## a-InGaZnO4, O atom (bonded to 2 In and 1 Ga; 3.35 Å from the defect) at an O vacancy holding one H (charge -1; as H on metal; the missing O was bonded to 2 In, 1 Ga and 1 Zn; nearest metals In at 2.1 Å, Ga at 2.1 Å, Zn at 2.2 Å, In at 2.3 Å and Zn at 3.3 Å)
r²SCAN results
remark: not checked against measurements; a learned potential made the glass; it may ionize in a larger cell; metals trap two of the electrons, and in HSE06 such forms are almost never as stable as charge +1; without the cell's charged background, about 0.2 eV higher per unit of positive charge; with the core hole its sign may differ
initial-state O 1s binding-energy shift (relative to its element's mean in the defect-free film): -0.20 eV
initial-state O 1s binding-energy shift (relative to the same atom without the defect): -0.03 eV